{"formula": "Na4Sc3CrTe8", "sg": "#166", "xc": "r2SCAN+rVV10", "mean Bader atomic volume of sodium [Å^3]": 10.0, "mean Bader atomic volume of scandium [Å^3]": 11.8, "mean Bader atomic volume of chromium [Å^3]": 12.9, "mean Bader atomic volume of tellurium [Å^3]": 44.7}
{"formula": "La2Ir4CuAs3", "sg": "P-4m2", "xc": "DFT (r2SCAN)", "mean Bader atomic volume of lanthanum [Å^3]": 19.8, "mean Bader atomic volume of iridium [Å^3]": 20.6, "mean Bader atomic volume of copper [Å^3]": 12.2, "mean Bader atomic volume of arsenic [Å^3]": 16.2}
{"formula": "C12H30O24Sm2", "sg": "P-1", "xc": "r2SCAN+rVV10", "mean Bader atomic volume of samarium [Å^3]": 14.5, "mean Bader atomic volume of hydrogen [Å^3]": 2.7, "mean Bader atomic volume of carbon [Å^3]": 8.5, "mean Bader atomic volume of oxygen [Å^3]": 16.4}
{"formula": "HfCuZn11", "sg": "#12", "xc": "DFT (r2SCAN)", "mean Bader atomic volume of hafnium [Å^3]": 16.3, "mean Bader atomic volume of copper [Å^3]": 13.0, "mean Bader atomic volume of zinc [Å^3]": 14.1}